DFT results

Q: What does r2SCAN+rVV10 give for a surface Ta atom (bonded to H and 10 Ta, and to O of the adsorbate; level with the adsorbate-free surface's top heavy atom) beside reacted EtOH (split into C2H5O (on Ta) and H (on Ta)) on bare Ta(110) (coverage 0.81 per nm²) (remark: other products may be lower)?
A: The bond length Ta-H is 2.01 Å, the shortest bond length Ta-Ta is 2.79 Å, the longest bond length Ta-Ta is 3.29 Å and the bond length Ta-O (to the adsorbate) is 2.20 Å.

Q: What does ωB97M-V//ωB97X-D3(BJ) give for the gas-phase ion-pair formation e⁻ + Mo(PhEt)(CO)3 → Mo(CO)3⁻ + PhEt⁺ + e⁻ (PhEt: ethylbenzene) (remark: not checked against measurements)?
A: The thermochemical threshold energy at 0 K is 10.29 eV.

Task: estimate the HSE06 on r2SCAN+rVV10 geometries result for the Y_Hf–V_O defect pair at a 90° head-to-tail domain wall on the (011) plane of ferroelectric HfO2 (Pca21) (a twin that exchanges b and c, by the operation (a,c,b), charge +1, defect at (0, 0, 0) and (0.25, -0.25, -0.25) of the non-polar parent's cell, 3-fold O site, one defect per 74 Å² of wall) (remark: not checked against measurements; the periodic cell distorts the wall's potential step; the wall slides freely from some places; uncorrected for its images' field, which can attract the wall).
Answer: binding energy to the wall (positive if they attract) 0.657 eV

Task: estimate the optB88-vdW on rev-vdW-DF2 geometries result for an ordered monolayer of the carboxylic acid C3H6O2 (R-COOH → RCOO* + ½ H2, R = ethyl) on bare (0001)-oriented cobalt surface (packing density 4.76 molecules/nm², 1 per supercell) (remark: not checked against measurements).
Answer: reaction energy per molecule (from the uncoated surface and the gas, negative if favourable) -1.35 eV